When Sc2Ge2SeS4 (#156) is calculated with rev-vdW-DF2, the enthalpy of mixing ΔH_mix from the P-3m1 end members Sc2Ge2Se5 and Sc2Ge2S5 is 15.30 meV per atom.
We ran DFT (PBE) on Rb substituting for Cs in CsHg2 (Fd-3m) (1 in 8) (remark: doubtful) and found that its near-Fermi-level density of states (DOS, window half-width ≈ 0.4 eV) is 0.708 states/eV per atom.
When TiPtSi2(100) surface (#31) (7.1 Å thick layer) is calculated with DFT (PBEsol), the surface energy σ is 1.91 J/m2.
We ran r2SCAN meta-GGA on the (001) surface of Pt2Mo-type VNi2 (Immm) (11.3 Å film) (remark: doubtful: it includes the strain energy of another functional's geometry) and found that its surface energy σ is 2.99 J/m2.
When hexagonal diamond Si (#194) is calculated with DFT (PBE), the lattice constant a is 3.850 angstrom, the unit cell dimension c is 6.363 angstrom, the volumetric mass density is 2.283 g/cc, the average distance from each atom to its closest neighbor is 2.363 angstrom and the shortest distance between non-H atoms is 2.363 angstrom. In the lab, it shows a = 3.8, c = 6.28 Å (Si(IV), hexagonal hP4, 293 K, metastable phase). In the lab, Si (Fd-3m) shows a density of 2329 kg/m³ (293 K).
We ran DFT (PBEsol) on NiO(001) surface (#225) (12.3 Å thick layer) (remark: doubtful) and found that its WF is 4.62 eV. In experiments on NiO (Fm-3m), the work function is 6.3 eV (photoemission spectroscopy).
We ran DFT (PBE) on vanadium incorporated on the Ti sublattice in MgTiN2 (#62) (12.5% V-doped) (remark: doubtful: the cell isn't fully relaxed) and found that its calculated largest energy gap near the Fermi level is 0.293 eV and its calculated ε(lowest unoccupied) − ε(highest occupied) is 0.000 eV.
We ran DFT-LDA on the (100) surface of GeSiO4 (P-421m) (4.3 Å film) and found that its calculated energy gap is 3.38 eV.
We ran DFT-LDA on Zr2NiP (#11) and found that its near-Fermi-level density of states (DOS, window half-width ≈ 0.2 eV) is 0.746 states/eV per atom.
When Ni3P2Cl2 (#12) is calculated with DFT (PBE), the heat of formation is -0.36 eV per atom.
We ran RPBE on B2 FeRh(110) surface (8.4 Å thick layer) and found that its near-Fermi-level density of states (DOS, window half-width ≈ 0.2 eV) is 0.751 states/eV per atom, its spin polarization around the Fermi energy is -61.75 % and its maximum site-projected spin moment is 3.242 μ_B.
When NbRu2Al(110) surface (#225) (6.6 Å thick layer) is calculated with r2SCAN meta-GGA, the WF is 4.55 eV.
We ran DFT (PBEsol) on La2Sb(100) surface (#139) (9.1 Å thick layer) and found that its WF is 2.87 eV.
When the Nb_Ti defect (next to 6 Se) in TiSeTe (#187) (25% Nb-doped) is calculated with rev-vdW-DF2, the lattice constant a is 3.572 angstrom, the unit cell dimension c is 13.22 angstrom, the mean distance between the dopant and its 6 nearest neighbours is 2.634 angstrom and the change in average atomic volume is -0.179 %.
When Cu5Al3 (#12) is calculated with RPBE, the near-Fermi-level density of states (DOS, window half-width ≈ 0.4 eV) is 0.285 states/eV per atom.
We ran PET-OMat-S (machine-learned potential) on the neutral Va_Al defect in Ga2AlN3 (#44) (30-atom cell, chemical potentials of the pure elements) and found that its defect formation enthalpy ΔHf is 9.19 eV.
We ran r2SCAN meta-GGA on the (11-20) surface of CsCrS2 (R-3m) (5.5 Å film) and found that its maximum site-projected spin moment is 2.944 μ_B.
We ran optB88-vdW on TiIrSi2(010) surface (#26) (4.6 Å thick layer) (remark: doubtful: it includes the strain energy of another functional's geometry) and found that its surface energy σ is 1.51 J/m2.
We ran DFT (PBEsol) on Na2CdSnTe4 (I-42m) and found that its lattice constant a is 8.199 angstrom, its unit cell dimension c is 7.084 angstrom, its volumetric mass density is 5.493 g/cc, its average distance from each atom to its closest neighbor is 2.953 angstrom and its minimum distance between any two atoms is 2.778 angstrom.
When wurtzite SiGe is calculated with DFT (PBEsol), the V/N is 21.4 Å3/atom.
When GeSSe (P3m1) is calculated with PET-OMat-S+D3(BJ) (machine-learned potential), the V/N is 21.3 Å3/atom.
We ran DFT (PBEsol) on Ta2NbC3(10-10) surface (#164) (8.2 Å thick layer) and found that its average distance from each atom to its closest neighbor is 2.079 angstrom, its film thickness t from the outermost nuclear positions is 6.961 angstrom and its minimum distance between any two atoms is 1.999 angstrom.
When Al2GeSiO7(010) surface (#8) (11.8 Å thick layer) is calculated with DFT-LDA, the ionization potential is 7.35 eV.
We ran DFT (PBE) on the neutral Va_Br defect in NaCl-type RbBr (in the bromine-rich limit, using a cell of 32 atoms) (remark: doubtful) and found that its defect formation enthalpy ΔHf is 4.06 eV.